Task: estimate the r2SCAN result for orthorhombic In4Au3Ca2Ge2 in #65.
Answer: CIE L* 80, CIELAB red-green coordinate a* -2, b* (CIELAB color) -2 and C* value in CIELAB color space 3

Q: What does r2SCAN give for cubic Zn4Ni4Ca3 in #217?
A: The CIE L* is 80, the CIELAB red-green coordinate a* is -3, the b* (CIELAB color) is 9 and the C* value in CIELAB color space is 10.

Task: estimate the r2SCAN result for trigonal Ti8C3As2N3 in #164.
Answer: CIE L* 77, CIELAB red-green coordinate a* 4, b* (CIELAB color) 7 and C* value in CIELAB color space 8

Task: estimate the r2SCAN result for La2Rh3PtSi4 in P-4m2.
Answer: CIE L* 73, CIELAB red-green coordinate a* 6, b* (CIELAB color) 4 and C* value in CIELAB color space 7

Task: estimate the r2SCAN result for TbP in Fm-3m.
Answer: CIE L* 65, CIELAB red-green coordinate a* 2, b* (CIELAB color) 1 and C* value in CIELAB color space 2

Task: estimate the r2SCAN result for monoclinic Pd6Ba2SbTe in #12.
Answer: CIE L* 75, CIELAB red-green coordinate a* 0.00, b* (CIELAB color) 0.00 and C* value in CIELAB color space 0.00

Task: estimate the r2SCAN result for trigonal Zn2Au2AgSc in #164.
Answer: CIE L* 82, CIELAB red-green coordinate a* 0.00, b* (CIELAB color) 8 and C* value in CIELAB color space 8

Task: estimate the r2SCAN result for orthorhombic Zn5PdSc6 in #65.
Answer: CIE L* 73, CIELAB red-green coordinate a* 1, b* (CIELAB color) 3 and C* value in CIELAB color space 3

Q: What does r2SCAN give for hexagonal PdZr5Sb3 in #193?
A: The CIE L* is 75, the CIELAB red-green coordinate a* is 1, the b* (CIELAB color) is 7 and the C* value in CIELAB color space is 7.

Q: What does r2SCAN give for SrMgGa in C2/m?
A: The CIE L* is 80, the CIELAB red-green coordinate a* is 3, the b* (CIELAB color) is 1 and the C* value in CIELAB color space is 3.

Q: What does r2SCAN give for orthorhombic Ga7InMg3 in #63?
A: The CIE L* is 89, the CIELAB red-green coordinate a* is 1, the b* (CIELAB color) is -2 and the C* value in CIELAB color space is 3.

Task: estimate the r2SCAN result for W4MoCr in P4/mmm.
Answer: CIE L* 80, CIELAB red-green coordinate a* 1, b* (CIELAB color) -1 and C* value in CIELAB color space 1